Simulation summary

According to r²SCAN+rVV10, tetragonal ZrAl₃(001) on cubic SrTiO₃(100) has a minimum distance across the interface d_min of 1.93 angstrom and an interface dipole of 0.174 eV.
At the r²SCAN+rVV10 level, hexagonal Si₃N₄(112̄0) on orthorhombic Ag₂SO₄(111) shows a work per unit area to separate the interface into two free surfaces of 2.34 J m⁻², a minimum distance across the interface d_min of 1.68 angstrom and an interface dipole of 1.77 eV.
At the r²SCAN+rVV10 level, cubic Ag₂MoO₄(110) on tetragonal SnO₂(100) shows a work per unit area to separate the interface into two free surfaces of 1.07 J m⁻², a minimum distance across the interface d_min of 2.06 angstrom and an interface dipole of -0.537 eV.
At the r²SCAN+rVV10 with HSE06 band edges level, tetragonal Ga₂AsP(100) [zincblende (110)] on tetragonal BaTiO₃(100), coincidence cell 4 shows a VBM of Ga₂AsP relative to BaTiO₃ of 3.07 eV and a CBM of Ga₂AsP relative to BaTiO₃ of 1.54 eV.
According to r²SCAN+rVV10, ML GaTe on a Sb(011̄2) electrode has a Wad (unrelaxed) of 0.280 J m⁻², a height of the monolayer above the substrate surface of 3.59 angstrom, a work function Φ of the contact of 4.30 eV and a shift of the vacuum level caused by the 2D overlayer of -0.0617 eV.
According to r2SCAN, the Al₀.₅La₀.₅O₀.₉₁N₀.₃₉/4H-SiC insulator-semiconductor interface (remark: a learned potential made the glass) has a gate insulator density ρ_ins of 4.84 g/cm^3 and a high-frequency dielectric constant of the insulator of 4.09.
According to r²SCAN+rVV10, F-43m BeS(110) on Pnma Sr3SiO(010), fit 3 has a work per unit area to separate the interface into two free surfaces of 1.15 J m⁻², a minimum distance across the interface d_min of 1.50 angstrom and an interface dipole of 1.63 eV.
According to r²SCAN+rVV10, F-43m BP(100) on P63mc CdSe(10-10) has a work per unit area to separate the interface into two free surfaces of 1.52 J m⁻², a minimum distance across the interface d_min of 2.04 angstrom and an interface dipole of 0.797 eV.
According to r²SCAN+rVV10, Pm-3m HoMg(100) on Pmc21 AlGaN2(100) [wurtzite (11-20)] has a minimum distance across the interface d_min of 2.14 angstrom and an interface dipole of -1.68 eV.
According to r²SCAN+rVV10, hexagonal MoP(101̄0) on body-centered cubic W(110), coincidence cell 2 has a work per unit area to separate the interface into two free surfaces of 4.82 J m⁻², a minimum distance across the interface d_min of 2.40 angstrom and a contact potential difference Φ(MoP) − Φ(W) of 0.423 eV.
According to an optimally tuned hybrid (PBE-based, with a spin-orbit correction), ZnMg₂As₂ (space group P3m1) has a computed difference between the minimum direct gap and the fundamental gap with the optimally tuned hybrid functional of 0.29 eV.
According to r2SCAN, the (100) surface of FeSi-type RuSi (space group P213) has a specific surface energy of 2.27 J m⁻².
According to r2SCAN, ordered AgGa₀.₅Al₀.₅S₂ (space group I4̄) has a misfit strain for the best symmetry-preserving match to Ge(001) of 1.2 %, a smallest commensurate supercell area on Ge(001) with at most 2% strain of 32 Å², a misfit strain for the best simple symmetry-preserving match to Ge(001) of 1.25 % and an epitaxial strain on Ge(001) (best simple match) of 1.2 %.
According to r²SCAN+rVV10, cubic ZnTe(110) on cubic GeTe(110) has a work per unit area to separate the interface into two free surfaces of 0.635 J m⁻², a minimum distance across the interface d_min of 2.72 angstrom and an interface dipole of 0.144 eV.
At the r²SCAN with hybrid band edges level, the P₀.₆Al₀.₄O₂.₁/4H-SiC insulator-semiconductor interface (remark: a learned potential made the glass; this method failed a lab check: barrier for electrons) shows a ΔEc (P₀.₆Al₀.₄O₂.₁ minus 4H-SiC) of 3.11 eV.
At the r²SCAN with HSE06 band edges level, an Ir/Si(111) stack shows an Ec − EF at the interface of 0.651 eV and an EF − Ev at the interface of 0.468 eV. As measured, Ir on Si has a Schottky barrier for electrons of 0.77 eV (300 K, n-type) and a Schottky barrier for holes of 0.25 eV ((001) face, laterally homogeneous, image-force corrected, I/V).